r2SCAN run on delafossite LaCuO2 (space group R-3m), (01-12) surface, ending in O over LaCu finished: surface energy γ = 0.60 J m-2
r2SCAN run on Sr2GeN2 (space group Cmce), (100) surface, ending in Sr2GeN2 over Sr2GeN2 finished: surface energy γ = 0.49 J m-2
r2SCAN+rVV10 run on BaAu2SnS4 (space group C2221), (010) surface, ending in Ba over 2 S finished: surface energy γ = 0.56 J m-2
r2SCAN+U run on NiMgBaF6 (space group P-31c), (10-12) surface plane, terminated by 4 F over MgNi finished: surface energy γ = 0.53 J m-2
r2SCAN run on InAg2Gd (space group Fm-3m), (110) surface plane, terminated by InAg2Gd over InAg2Gd finished: surface energy γ = 1.11 J m-2
r2SCAN run on SrZnAsF (space group P4/nmm), (102) surface, ending in ZnF over As finished: surface energy γ = 0.55 J m-2
r2SCAN run on CsSbO2 (space group C2/c), (110) surface plane, terminated by Cs over O finished: surface energy γ = 0.21 J m-2
r2SCAN+U run on kotoite-type Ni3B2O6, (011) surface plane, terminated by O over NiO finished: surface energy γ = 0.88 J m-2
r2SCAN run on CrBa3S5 (space group P63/mcm), (11-22) surface plane, terminated by BaS2 over 2 Ba finished: surface energy γ = 0.50 J m-2
r2SCAN run on Os2YbSi2 (space group I4/mmm), (101) surface plane, terminated by a half-occupied layer of Yb over Os finished: surface energy γ = 2.44 J m-2
r2SCAN+U run on RbVO5P (space group P212121), (010) surface plane, terminated by O over P, 2 O and O finished: surface energy γ = 0.62 J m-2
r2SCAN run on In2Sr4N (space group I41/amd), (101) surface plane, terminated by Sr over SrN, Sr and In finished: surface energy γ = 0.60 J m-2
r2SCAN run on full-Heusler MnNi2Ge, (111) surface plane, terminated by a half-occupied layer of Mn over Ni finished: surface energy γ = 1.76 J m-2
r2SCAN run on ordered Ba0.5Ca0.5CrO4 (space group P-3m1), (10-10) surface plane, terminated by O (out of CrO2) over CrO (out of CrO2) and 2 O finished: surface energy γ = 0.52 J m-2
r2SCAN run on Ga2Ca5N4 (space group Cmce), (100) surface plane, terminated by Ga2Ca5N4 over Ga2Ca5N4 finished: surface energy γ = 0.65 J m-2
r2SCAN run on VP2 (space group C2/m), (001) surface plane, terminated by P over V finished: surface energy γ = 1.76 J m-2
r2SCAN run on AuCa2 (space group Pnma), (001) surface plane, terminated by Ca over Au, Ca and Ca finished: surface energy γ = 0.59 J m-2
r2SCAN+rVV10 run on SnI2 (space group C2/m), (100) surface, ending in half a plane of Sn over I finished: surface energy γ = 0.19 J m-2
r2SCAN run on Al3Ru4B2 (space group P4/mmm), (210) surface plane, terminated by a half-occupied layer of Al over Ru finished: surface energy γ = 2.56 J m-2
r2SCAN run on Nb5Si3B (space group P63/mcm), (10-10) surface plane, terminated by Si over Nb finished: surface energy γ = 2.33 J m-2
r2SCAN run on Ba5Si2N6 (space group P212121), (010) surface plane, terminated by Ba over Ba, N and N (remark: The ionisation energy lies outside the usual range, so it may be wrong) finished: surface energy γ = 0.70 J m-2
r2SCAN run on Ba2O2F2 (space group C2/m), (001) surface plane, terminated by F over Ba finished: surface energy γ = 0.36 J m-2
r2SCAN run on Y4C3 (space group I-43d), (110) surface plane, terminated by a half-occupied layer of Y over Y finished: surface energy γ = 1.79 J m-2
r2SCAN run on L11 CuPt (space group R-3m), (10-11) surface plane, terminated by a half-occupied layer of Pt over Cu finished: surface energy γ = 2.09 J m-2